Task: estimate the r2SCAN on HSE06 geometries result for a vacancy on the Ga sublattice next to F incorporated on the N sublattice in α-gallium mononitride (charge +1, spin 1, about Cs symmetry, nucleus: Ga with 4 N at 1.87 to 1.98 Å, 4.68 Å from the atom with the most spin) (remark: the ground state is unsure; the isotropic part lacks core polarization; in a test radical the isotropic part was over 25% off the all-electron value).
Answer: Fermi contact term for ⁶⁹Ga -18.2 MHz and Ga-69 dipolar hyperfine constant A_dip (A∥ = A_iso + 2A_dip) 1.01 MHz